Calculated properties

Task: estimate the r2SCAN+rVV10 result for rubidium lanthanum neptunium selenide (Rb3La3NpSe8) (No. 166).
Answer: nearest-neighbour Np–Se distance 2.85 Å, nearest-neighbour La–Se distance 3.00 Å and nearest-neighbour Rb–Se distance 3.45 Å

Q: What does r²SCAN give for Sc6BiSb2Se3 (No. 12)?
A: The nearest-neighbour Sc–Se distance is 2.75 Å, the nearest-neighbour Sc–Sb distance is 2.89 Å and the nearest-neighbour Sc–Bi distance is 2.95 Å.

Task: estimate the r²SCAN result for intermetallic Sc2Ru3Ga (No. 166).
Answer: nearest-neighbour Ru–Ga distance 2.56 Å and nearest-neighbour Sc–Ru distance 3.00 Å

Q: What does r²SCAN give for aluminogermanate sodalite Na4Al3Ge3O12Br?
A: The nearest-neighbour Ge–O distance is 1.74 Å, the nearest-neighbour Al–O distance is 1.75 Å, the nearest-neighbour Na–O distance is 2.31 Å and the nearest-neighbour Na–Br distance is 2.85 Å.

Task: estimate the r2SCAN+rVV10 result for Rb2Dy2US6 (C2/m).
Answer: nearest-neighbour U–S distance 2.71 Å, nearest-neighbour Dy–S distance 2.74 Å and nearest-neighbour Rb–S distance 3.33 Å

Task: estimate the r2SCAN+rVV10 result for C5H4N2O5Pb (P21/c).
Answer: nearest-neighbour O–H distance 0.98 Å, nearest-neighbour N–H distance 1.04 Å, nearest-neighbour C–H distance 1.08 Å, nearest-neighbour C–O distance 1.26 Å, nearest-neighbour C–N distance 1.32 Å and nearest-neighbour Pb–O distance 2.48 Å

Q: What does r²SCAN give for europium yttrium sulfide (EuY2S3) (No. 164)?
A: The nearest-neighbour Y–S distance is 2.76 Å and the nearest-neighbour Eu–S distance is 2.89 Å.

Q: What does r²SCAN give for intermetallic La4RhPd3 (No. 25)?
A: The nearest-neighbour La–Rh distance is 2.76 Å, the NN Pd–Pd separation is 2.97 Å and the nearest-neighbour La–Pd distance is 3.05 Å.

Q: What does r²SCAN give for intermetallic MgNb2Rh2 (No. 127)?
A: The nearest-neighbour Nb–Rh distance is 2.65 Å and the NN Mg–Mg separation is 2.94 Å.

Q: What does r2SCAN+rVV10 give for C6H3Br3O2 (No. 19)?
A: The nearest-neighbour H–O distance is 0.97 Å, the nearest-neighbour C–H distance is 1.08 Å, the nearest-neighbour C–O distance is 1.34 Å, the NN C–C separation is 1.38 Å and the nearest-neighbour C–Br distance is 1.89 Å.

Q: What does r²SCAN give for Cu2Mg(PO4)2 (No. 5)?
A: The nearest-neighbour P–O distance is 1.52 Å, the nearest-neighbour Cu–O distance is 1.86 Å and the nearest-neighbour Mg–O distance is 2.03 Å.

Q: What does r²SCAN give for intermetallic Ta5Mo4Ir (No. 123)?
A: The nearest-neighbour Ta–Mo distance is 2.75 Å and the nearest-neighbour Ta–Ir distance is 2.79 Å.

Q: What does r²SCAN give for Ca2CuF6 (P42/mnm)?
A: The nearest-neighbour Cu–F distance is 1.93 Å and the nearest-neighbour Ca–F distance is 2.19 Å.

Task: estimate the r²SCAN result for intermetallic SrPdZn (No. 187).
Answer: nearest-neighbour Pd–Zn distance 2.53 Å and nearest-neighbour Sr–Pd distance 3.33 Å

Task: estimate the r²SCAN result for intermetallic Hf2NbZn3 (No. 123).
Answer: nearest-neighbour Nb–Zn distance 2.77 Å and nearest-neighbour Hf–Zn distance 2.83 Å

Q: What does r2SCAN+rVV10 give for thallium barium indium iodide (TlBa2InI6) (No. 146)?
A: The nearest-neighbour Ba–I distance is 3.41 Å, the nearest-neighbour In–I distance is 3.45 Å and the nearest-neighbour Tl–I distance is 3.46 Å.

Q: What does r²SCAN give for barium europium silicide (Ba2Eu3Si7) (No. 189)?
A: The NN Si–Si separation is 2.38 Å, the nearest-neighbour Eu–Si distance is 3.11 Å and the nearest-neighbour Ba–Si distance is 3.49 Å.

Q: What does r²SCAN give for intermetallic Ca2Cu4GaSn3 (No. 115)?
A: The nearest-neighbour Cu–Sn distance is 2.55 Å, the nearest-neighbour Cu–Ga distance is 2.57 Å and the nearest-neighbour Ca–Sn distance is 3.29 Å.

Q: What does r²SCAN give for sodium strontium manganese hydride (NaSr2MnH6) (No. 225)?
A: The nearest-neighbour Mn–H distance is 1.70 Å, the nearest-neighbour Na–H distance is 2.14 Å and the nearest-neighbour Sr–H distance is 2.72 Å.

Task: estimate the r2SCAN+U result for Cr2O2(PO4)(P2O7) (No. 14).
Answer: nearest-neighbour P–O distance 1.50 Å and nearest-neighbour Cr–O distance 1.54 Å

Q: What does r²SCAN give for intermetallic Y8Pd2Cu (No. 12)?
A: The nearest-neighbour Y–Pd distance is 2.78 Å and the nearest-neighbour Y–Cu distance is 2.98 Å.

Task: estimate the r²SCAN result for intermetallic Mo2Mn3Fe (No. 194).
Answer: NN Mn–Mn separation 2.34 Å, nearest-neighbour Mn–Fe distance 2.41 Å and nearest-neighbour Mo–Mn distance 2.79 Å

Q: What does r²SCAN give for barium beryllium oxide (BaBeO2) (No. 152)?
A: The nearest-neighbour Be–O distance is 1.58 Å and the nearest-neighbour Ba–O distance is 2.67 Å.

Q: What does r2SCAN+rVV10 give for BaPb4S5 (Immm)?
A: The nearest-neighbour Pb–S distance is 2.95 Å and the nearest-neighbour Ba–S distance is 3.02 Å.

Q: What does r²SCAN give for CrPd4 (I4/m)?
A: The nearest-neighbour Cr–Pd distance is 2.74 Å.

Q: What does r²SCAN give for Na2In2SiS6 (No. 9)?
A: The nearest-neighbour Si–S distance is 2.12 Å, the nearest-neighbour In–S distance is 2.45 Å and the nearest-neighbour Na–S distance is 2.75 Å.

Q: What does r2SCAN+rVV10 give for Pd2TeSe3 (C2/m)?
A: The nearest-neighbour Pd–Se distance is 2.53 Å and the nearest-neighbour Pd–Te distance is 2.65 Å.

Q: What does r²SCAN give for copper gold germanide (Cu3AuGe) (No. 63)?
A: The nearest-neighbour Cu–Ge distance is 2.39 Å and the nearest-neighbour Cu–Au distance is 2.56 Å.

Q: What does r²SCAN give for sodium rhodium uranium selenide (NaRhUSe3) (No. 63)?
A: The nearest-neighbour Rh–Se distance is 2.45 Å, the nearest-neighbour U–Se distance is 2.84 Å and the nearest-neighbour Na–Se distance is 3.03 Å.

Task: estimate the r2SCAN+rVV10 result for C14H14N4O6 (No. 2).
Answer: nearest-neighbour C–H distance 1.08 Å, nearest-neighbour O–N distance 1.23 Å, nearest-neighbour C–N distance 1.33 Å and nearest-neighbour C–O distance 1.43 Å

Task: estimate the r²SCAN result for intermetallic Au6Zn7 (No. 166).
Answer: NN Zn–Zn separation 2.57 Å and nearest-neighbour Au–Zn distance 2.69 Å

Task: estimate the r2SCAN+rVV10 result for cesium rubidium beryllium arsenide (Cs2Rb2BeAs2) (No. 166).
Answer: nearest-neighbour Be–As distance 2.07 Å, nearest-neighbour Rb–Be distance 3.56 Å and nearest-neighbour Cs–As distance 3.65 Å